Calculated properties

EtOH adsorbed on Pt(111), with a quarter layer of O in fcc hollows (2×2), coverage 0.94 per nm², intact
functional: r2SCAN+rVV10
shortest O_ads–Pt_surf bond distance: 2.29 Å
minimum H···O distance of the O–H···O hydrogen bonds donated by the adsorbate: 2.12 Å
maximum change in C–O bond length upon adsorption: 0.030 Å
maximum change in O–H bond length upon adsorption: 0.010 Å